Simulation summary

A (11-20)-oriented surface of RhPtCu2 (space group #160) (8.0-Å-thick slab) was studied in DFT (PBEsol), where its work function equals 4.82 eV.
Within r2SCAN meta-GGA, the (010) surface of Ta5Pd (space group Cmmm) (6.7 Å film) is found to have a work function of 4.66 eV.
A (100)-oriented surface of MgMnPd6 (space group #107) (5.8-Å-thick slab) was studied in DFT (PBEsol), where its work function equals 4.72 eV.
The (100) surface of LaCuAuGe2 (space group I-4m2) (4.3 Å film) was studied in r2SCAN+rVV10+SOC, where its work function equals 4.08 eV.
Within DFT (PBEsol), a (101)-oriented surface of TaCo5Al4 (space group #123) (8.2-Å-thick slab) is found to have a work function of 4.12 eV.
A (001) thin film of Ag4Cu (approximately 9 Å thick, {111} in cubic notation) was studied in DFT (PBEsol), where its work function equals 4.67 eV.
Within DFT (PBEsol), the (100) surface of Rh2Si (space group Pnma) (8.0 Å film) is found to have a work function of 4.60 eV.
Within DFT (PBEsol), a (100)-oriented surface of AuAg5Zn6 (space group #12) (13.5-Å-thick slab) (remark: doubtful: the k-mesh, or the interpolation on it, may be too coarse) is found to have a work function of 4.78 eV.
A (110) thin film of Ba2Pt3 (approximately 7 Å thick, with Pd on the outermost Pt sites) was studied in DFT (PBEsol), where its work function equals 2.98 eV.
Within DFT (PBEsol), a (001)-oriented surface of Nb4InTe4Se4 (space group #216) (16.5-Å-thick slab) is found to have a work function of 4.89 eV.
A (110)-oriented surface of Ca4AuZn (space group #123) (10.3-Å-thick slab) was studied in DFT (PBEsol), where its work function equals 2.95 eV.
A Bi substitutional on Zr (Bi_Zr) in a sheet of ZrNbSe4 (substituted fraction x = 1/6) was studied in vdW-DF3-opt2, where its work function equals 5.47 eV.
A two-dimensional crystal of ordered WSe1.5Te0.5 (space group #6) (2 monolayers) was studied in rev-vdW-DF2 (remark: doubtful), where its work function equals 5.22 eV.
A (100)-oriented surface of V2WSi2 (space group #127) (19.3-Å-thick slab) was studied in r2SCAN+SOC, where its work function equals 4.70 eV.
Within HISS, a (100)-oriented surface of LaNiCuSi2 (space group #119) (4.1-Å-thick slab) is found to have a work function of 3.59 eV.
The (100) surface of OsTe2 (space group Pnnm) (21.1 Å film) was studied in HISS, where its work function equals 4.69 eV.